Calculated properties

When monoclinic Sn2WO5 [C2/m] is calculated with HSE06@PBE, the calculated minimum direct energy gap is 3.663 eV.
When rhombohedral Mg6As3Bi [R-3m] is calculated with PET-OMat-S (machine-learned potential), the formation energy per atom is -0.35 eV atom⁻¹.